Q: What does GGA-PBEsol give for a Mg2IrZn2(0 0 1) slab in C2/c (film thickness 9.9 Å)?
A: The work function Φ is 3.97 eV.

Q: What does r2SCAN meta-GGA give for Cd substituting for Cu in Cu in Fm-3m (1 in 27)?
A: The cell parameter a is 3.609 Å, the mean dopant–neighbour distance over the 12 closest atoms is 2.606 Å and the volumetric strain based on volume per atom is 2.680 %.

Task: estimate the r2SCAN meta-GGA result for the (100) surface of In4AlP4Sb in I-4m2 (8.4 Å film) (remark: doubtful: it includes the strain energy of another functional's geometry).
Answer: surface energy σ 0.64 J/m2

Q: What does BLYP give for the (110) surface of YCrO4 in I41/amd (5.0 Å film)?
A: The electron affinity χ is 4.62 eV.